tetragonal Pb5S2Se3 in I4/mmm, tetragonal / GGA-PBEsol (remark: doubtful: the gap is so narrow that the bands may be inverted) / directionally averaged hole effective mass (harmonic mean) 0.105 mₑ